Computed values

DFT-PBEsol gives the band of the in-plane vibration of H bonded to three W (mixed with the up-and-down vibration of H bonded to three W; the higher in wavenumber of 2 such; one mode per cell) at the reacting site after the step aniline → NHPh* + H* (aniline dissociates at a bond to H) on clean (110) surface of tungsten (computational cell 1.1 nm² in area) (remark: not checked against measurements; the product may have lower forms) an IR intensity per cell with the field normal to the surface of 0.0 km/mol.
harmonic transition-state theory on optB88-vdW//rev-vdW-DF2 gives the reaction ScBr3* + Si* → ScBr2* + SiBr* on Sc/Si-terminated ScSi(010) (axes c < a < b) (remark: the same calculation in rev-vdW-DF2 missed its lab check on barriers) a log10(kf/s⁻¹) at 200 °C, per site at unit coverages of -5.4, a log10(kf/s⁻¹) at 300 °C, per site at unit coverages of -2.2 and a log10(kf/s⁻¹) at 400 °C, per site at unit coverages of 0.1.
LAK on r2SCAN geometries predicts that cubic BN (F-43m) with a 1.56% Se fraction on the N sublattice (1.3×10²¹ cm⁻³) (neutral dopants on a regular lattice, r2SCAN cell of the dopant-free crystal, SOC off) (remark: the same calculation in HSE06 missed its lab check) has a theoretical energy gap change of the dopant-free host with an equal number of excess electrons in a homogeneous neutralizing background of -0.022 eV, a m*_opt (undoped host + jellium, same electron concentration) of 0.425 m_e and an unscreened Drude plasma energy with the dopants replaced by jellium at the same free-electron density of 2.08 eV.
rev-vdW-DF2 predicts that the band of the O-H stretch of OH bonded to Hf and Ru (one mode per cell) at the reacting site after the step O-H* + Ru(EtCp)(dmpd) → O-Ru(EtCp)* + Hdmpd (dmpd = 2,4-dimethylpentadienyl) on hydroxylated (-111)-oriented monoclinic HfO2 surface with 2.3 × 10¹⁴ terminal and 2.3 × 10¹⁴ bridging OH per cm² (computational cell 1.3 nm² in area) (remark: the product may have lower forms) has a bond length averaged over the stretching bonds of 0.970 Å.
r2SCAN+rVV10 gives the etch step (*O)SiCl3 + HF(g) → *OH + SiCl3F(g) (HF breaking the last Si-O back bond; once the site has reacted with 2 HCl) on α-cristobalite SiO2(101) with 4.9 Cl per nm² (1.63 nm² cell) (remark: this method missed its lab check on barriers) an activation energy from the adsorbed state of 0.91 eV, an ETS (relative to separated reactants) of 0.54 eV, a reverse barrier from the adsorbed products of 0.98 eV and an overall reaction barrier, taken as the greatest climb from any state to a later one on the energy profile including desorption of 0.91 eV.
rev-vdW-DF2//r2SCAN+rVV10 gives the ligand transfer F* + SiCl2(CH3)2 → Cl* + SiFCl(CH3)2, which hands Cl to a top Hf atom (originally bonded to 6 F) on HfF4(100) surface (periodic surface cell, 1.52 nm² in area) (remark: not checked against measurements) an energy of the most strongly bound state found relative to the separated reactants of -1.06 eV and a ΔE_rxn from the most strongly bound state found to the separated products of 0.89 eV.
r2SCAN on r2SCAN+rVV10 geometries predicts that the reaction Si-O + NH3 → Si-NH2 + H-O of one molecule with one Si-O bond in SiOₓ (amorphous, x = 1.5, cell formula Si44O66) (mean from a sample of 3 typical bonds) (remark: the same calculation in r2SCAN+rVV10 missed its lab check on reaction energies; the glass is a bond-switching model) has a net reaction energy E_rxn (reference: molecule in vacuum and empty glass matrix, negative values favorable) of 1.38 eV.
HISS gives C on Si's site near the interface of SiO2 on the polar faces of 4H-SiC (1.3 Å into the amorphous SiO2 from interface 2, the C face, (000-1), of 4H-SiC against SiO2, at a site bonded to 4 O) (remark: one site in one model; the same calculation in HSE06 missed its lab check) a position of the +2/0 charge transition level relative to the valence-band maximum of 4H-SiC of 0.23 eV.